DFT results

According to DFT-r2SCAN, NdRhSn (P6̄2m, #189) has a nearest neighbours (Rh–Sn) of 2.79 Å and a nearest neighbours (Nd–Rh) of 3.06 Å.
At the DFT-r2SCAN level, the 119Sn Mössbauer parameters of GaSnMoO₆ (P4₂nm, #102) shows an isomer shift against CaSnO3 or SnO2 (Sn) of 0.20 mm/s, a quadrupole splitting (Sn) of -0.61 mm/s, a field gradient Vzz (Sn) of 7.11 ×10²¹ V/m² and a field gradient's asymmetry (Sn) of 0.46.
At the DFT-r2SCAN level, CeHPo (P6̄m2, #187) shows an electron mass (in the ab plane) of 18 m_e and an electron mass (along c) of 6.5 m_e.
According to DFT-r2SCAN, K3(B12H12)Cl (R-3m) has a mean Bader charge (K) of 0.89 e, a mean Bader charge (B) of 0.50 e, a mean Bader charge (H) of -0.65 e and a mean Bader charge (Cl) of -0.86 e.